DFT results

| Crystal | Symmetry | System | Method | Remark | Result |
|---|---|---|---|---|---|
| Fe6Cu3PdIr2 | P4/mmm | - | PET-OMat-S (machine-learned potential) | - | lowest zone-centre optic mode frequency (negative when imaginary) 43.59 cm⁻¹ |
| orthorhombic Cr2NiB2 | Immm | - | MACE-MPA-0 (machine-learned potential) | - | lowest zone-centre optic mode frequency (negative when imaginary) 172.8 cm⁻¹ |
| Sc4SnAsTe2 | P2/m | - | HSE06 hybrid DFT | - | lowest zone-centre optic mode frequency (negative when imaginary) 71.77 cm⁻¹ |
| orthorhombic ordered PbAs0.5P0.5 | Amm2 | - | PET-MAD-S 1.6 (machine-learned potential) | - | lowest zone-centre optic mode frequency (negative when imaginary) 27.22 cm⁻¹ |
| orthorhombic TiCo2CuAl2 | Amm2 | - | PET-OMat-S (machine-learned potential) | - | lowest zone-centre optic mode frequency (negative when imaginary) 74.21 cm⁻¹ |
| trigonal Ba2CaSb2 | P-3m1 | - | DFT (PBEsol) | - | lowest zone-centre optic mode frequency (negative when imaginary) 57.29 cm⁻¹ |
| rhombohedral Cu5Ge | R32 | - | DFT (PBEsol) | - | lowest zone-centre optic mode frequency (negative when imaginary) 108.4 cm⁻¹ |
| tetragonal Ti3NbFe2 | P4/mmm | - | DFT (PBEsol) | - | lowest zone-centre optic mode frequency (negative when imaginary) 106.8 cm⁻¹ |
| tetragonal RhCo3Ni2Pt6 | I4/mmm | - | MACE-MPA-0 (machine-learned potential) | - | lowest zone-centre optic mode frequency (negative when imaginary) 70.73 cm⁻¹ |
| Ag4AuSnSb2 | P-4m2 | - | PET-MAD-S 1.6 (machine-learned potential) | - | lowest zone-centre optic mode frequency (negative when imaginary) 25.06 cm⁻¹ |
| tetragonal Co2Ti3Al3 | P4/mmm | - | DFT (PBEsol) | - | lowest zone-centre optic mode frequency (negative when imaginary) 96.44 cm⁻¹ |
| tetragonal TiZnIn2 | P4/mmm | - | HSE03 | - | lowest zone-centre optic mode frequency (negative when imaginary) 99.27 cm⁻¹ |
| rhombohedral CoAgAu5 | R3m | - | EAM (force field) | - | lowest zone-centre optic mode frequency (negative when imaginary) 24.58 cm⁻¹ |
| cubic La6LuSe8 | Fm-3m | - | PET-OMat-S (machine-learned potential) | - | lowest zone-centre optic mode frequency (negative when imaginary) 61.98 cm⁻¹ |
| rhombohedral SrAgCl6 | R-3m | - | DFT-LDA | doubtful: it relaxed to a cell whose proportions differ from the given one's by over 8% | lowest zone-centre optic mode frequency (negative when imaginary) -49.70 cm⁻¹ |
| monoclinic Cd5Zn3S7Te | Cm | - | Stillinger-Weber (force field) | - | lowest zone-centre optic mode frequency (negative when imaginary) 76.56 cm⁻¹ |
| cubic CsPCl6 | F-43m | - | DFT (PBEsol) | - | lowest zone-centre optic mode frequency (negative when imaginary) 42.24 cm⁻¹; mean clamped-ion dielectric constant 2.559; polarization-averaged long-wavelength refractive index 1.600; extraordinary minus ordinary refractive index 0.000 |
| BaCdPt | P4/nmm | - | PET-MAD-S 1.6 (machine-learned potential) | - | lowest zone-centre optic mode frequency (negative when imaginary) 57.06 cm⁻¹ |
| monoclinic C2H3AuClN | P21/m | under 1.5 GPa | r²SCAN+D3(BJ) | - | lowest zone-centre optic mode frequency (negative when imaginary) 27.99 cm⁻¹ |
| rhombohedral BaSrSbI | R3m | - | SevenNet-0 (machine-learned potential) | - | lowest zone-centre optic mode frequency (negative when imaginary) 52.32 cm⁻¹ |
| tetragonal K2PbBr6 | I4/m | - | DFT (PBEsol) | - | lowest zone-centre optic mode frequency (negative when imaginary) 20.22 cm⁻¹; E_onset (α = 10 μm⁻¹) 1.283 eV; reflectance at 589 nm 10.43 %; index of refraction at 589 nm 1.435; imaginary refractive index (589 nm) 0.692; index of refraction at 193 nm 1.725 |
| monoclinic FeCo3Pt | P21/m | - | EAM (force field) | - | lowest zone-centre optic mode frequency (negative when imaginary) 91.84 cm⁻¹ |
| C16H20Te2 | P-1 | - | rVV10 | - | lowest zone-centre optic mode frequency (negative when imaginary) 35.71 cm⁻¹ |
| trigonal Ir7Fe2 | P-31m | - | PET-OMat-S (machine-learned potential) | not the ground state | lowest zone-centre optic mode frequency (negative when imaginary) 80.11 cm⁻¹ |